Calculated properties

* α-cristobalite SiO2(101) with 4.9 single silanols per nm², reaction O-H* + SnMe4 → O-SnMe3* + CH4 (first ligand exchange), 1.63 nm² cell: RPBE//r2SCAN+rVV10 (remark: r2SCAN+rVV10 missed its lab check on barriers) activation energy E_a measured from the adsorbed state 1.34 eV, relative energy of the TS (separated reactants = 0) 1.60 eV, backward activation energy from the adsorbed product complex 2.15 eV, overall barrier for reaction and desorption, taken as the largest uphill energy difference from any earlier to any later state 1.60 eV